DFT results

CoNi3Cu2 (11-20) [#156] (4.9 Å thick film) was studied in PBEsol, where its surface energy equals 2.50 J/m2.
A neutral gallium-site vacancy (site 1 of 3) in InGa5AsSb5 [#3] (supercell size: 24 atoms, reference: pure elements) was studied in r2SCAN+D4 (remark: doubtful: the k-mesh, or the interpolation on it, may be too coarse), where its formation energy equals 2.19 eV.
K2LiScCl6 (100) [#87] (6.9 Å thick film) was studied in r2SCAN, where its surface energy equals 0.25 J/m2.
Cr2MoVN4 [#187] was studied in r2SCAN, where its calculated band gap equals 0.00 eV.